1. CaCuGa$_2$ (No. 63): DFT-r2SCAN mean net atomic charge of Ca from Bader analysis 1.36 e, mean net atomic charge of Cu from Bader analysis -0.63 e, mean net atomic charge of Ga from Bader analysis -0.37 e
2. BaCu$_2$SiSe$_4$ (No. 23): r²SCAN+rVV10 mean net atomic charge of Ba from Bader analysis 1.49 e, mean net atomic charge of Cu from Bader analysis 0.33 e, mean net atomic charge of Si from Bader analysis 2.20 e, mean net atomic charge of Se from Bader analysis -1.09 e
3. NbVCTe$_2$ (No. 156): r²SCAN+rVV10 mean net atomic charge of Nb from Bader analysis 1.47 e, mean net atomic charge of V from Bader analysis 1.31 e, mean net atomic charge of C from Bader analysis -1.83 e, mean net atomic charge of Te from Bader analysis -0.47 e
4. Y2PtAg (P21/m): DFT-r2SCAN mean net atomic charge of Y from Bader analysis 1.68 e, mean net atomic charge of Pt from Bader analysis -2.12 e, mean net atomic charge of Ag from Bader analysis -1.25 e
5. PtIn$_4$Ga (No. 141): DFT-r2SCAN mean net atomic charge of Pt from Bader analysis -1.30 e, mean net atomic charge of In from Bader analysis 0.44 e, mean net atomic charge of Ga from Bader analysis -0.47 e
6. GaAlGe (No. 216): DFT-r2SCAN mean net atomic charge of Ga from Bader analysis -0.31 e, mean net atomic charge of Al from Bader analysis 1.31 e, mean net atomic charge of Ge from Bader analysis -1.00 e
7. Mg$_4$Rh$_5$Ga (No. 123): DFT-r2SCAN mean net atomic charge of Mg from Bader analysis 1.59 e, mean net atomic charge of Rh from Bader analysis -1.39 e, mean net atomic charge of Ga from Bader analysis 0.60 e
8. TaTcS$_4$ (No. 6): r²SCAN+rVV10 mean net atomic charge of Ta from Bader analysis 1.88 e, mean net atomic charge of Tc from Bader analysis 0.90 e, mean net atomic charge of S from Bader analysis -0.69 e